Calculated properties

- Sn(N(CH3)2)4(g) + N2H4(g) → Sn(N(CH3)2)3(NH2NH)(g) + HN(CH3)2(g): transition-state theory with Eckart tunneling on PBE0-D3(BJ)//ωB97X-D3(BJ) (remark: the same calculation in ωB97M-V missed its lab check on rates) log10 rate constant (cm3 molecule-1 s-1, 100 °C, high-P limit) -18.1, log10 rate constant (cm3 molecule-1 s-1, 200 °C, high-P limit) -17.4, log10 rate constant (cm3 molecule-1 s-1, 300 °C, high-P limit) -16.8, log10 rate constant (cm3 molecule-1 s-1, 400 °C, high-P limit) -16.4
- shorted FeCAP made of (111)-oriented Pca21 HfO2 and Ru(0001) electrodes, 6 cation planes thick, hcp Ru strained to fit the film, abrupt single-domain model, polarization counted from cubic fluorite, with 1/2 O removed and 1/2 F added for each outermost cation at its top interface, polarized toward the top interface: RPBE on r2SCAN+rVV10 geometries (remark: not checked against measurements; includes any change in the interface's reconstruction) energy change from the stoichiometric interface (relative to O2 and F2 at 0 K, uncorrected) -0.03 eV per O replaced
- Co(0001) (clean surface), surface Co atom (bonded to 9 Co, and to 2 C of the adsorbate; 0.1 Å above the adsorbate-free surface's top heavy atom; one of 2 alike) beside intact adsorbed PhSH, θ = 1.19 nm⁻²: r2SCAN on r2SCAN+rVV10 geometries (remark: at best metastable, as a reacted form is lower) initial-state Bader charge of Co (no core hole) 0.12 e, atoms-in-molecules (AIM) charge on Co with the core vacancy present and its charge counted 0.01 e, Co atomic spin moment (ground state) 1.62 μB, local spin magnetic moment on Co in the core-hole state 0.33 μB
- aqueous equilibrium [Cu(C2H3O2)2]⁻ + C2H3O2⁻ ⇌ [Cu(C2H3O2)3]²⁻, ligand, in any protonation state: acetate: PBE0-D3(BJ)/SMD//B3LYP-D4 with no outer waters (remark: the same calculation in ωB97M-V/SMD missed its lab check; the method's mean absolute error on like measurements is 10.0 log units) log10 of the complex formation constant at 25 °C -5.8
- MoSi2 in I4/mmm, Pd migration by the vacancy mechanism, on Mo's site, paired with a vacancy of Mo: r²SCAN (remark: not checked against measurements; an upper bound; activation energies built on it missed their lab check) barrier to migration parallel to the (001) plane 6.23 eV, upper bound on the barrier to 3D long-range migration, E_m 7.15 eV, highest transition-state energy among the impurity hops, referenced to the ground-state impurity–vacancy complex 4.65 eV
- short-circuited TiN(111)/Hf0.5Zr0.5O2(001)/TiN(111) capacitor with a polar Pca2_1 film and Ti-terminated electrodes, 8 cation planes thick, ordered alloy, rock-salt TiN strained to fit the film, abrupt single-domain model, polarization counted from cubic fluorite, with Nb in place of the metal of the electrode's first plane at its top interface: spin-polarized r2SCAN+rVV10 on geometries relaxed without spin (remark: not checked against measurements) energy of the up-polarized state relative to the down-polarized state -0.41 J/m^2
- the gas-phase oxidative addition RhCl(PF3) + H2S → RhH(SH)Cl(PF3): r2SCAN-D4//ωB97X-D3(BJ) (remark: the same calculation in ωB97M-V missed its lab check on activation energies) ΔH‡(298 K) relative to separated reactants on the triplet surface -22.0 kJ/mol
- HfF4(100) facet, reaction Hf* + 4 F* + 4 CH3SH(g) → Hf vacancy + Hf(SCH3)4(g) + 4 HF(g) at a top Hf atom (originally bonded to 6 F), periodic surface cell, 1.52 nm² in area: RPBE//r2SCAN+rVV10 (remark: r2SCAN+rVV10 missed its lab check on which materials etch) total reaction energy per atom removed 4.78 eV